Formula, Space group, Method, Result
orthorhombic MnTh2N3, Immm, r²SCAN+rVV10, magnetization M 0.00 μ_B/atom
hexagonal Zr5Bi3O, P63/mcm, r²SCAN, ρ_calc 9.73 g/cm^3; atomisation energy per atom 5.13 eV per atom; DOS at EF 0.398 per eV per atom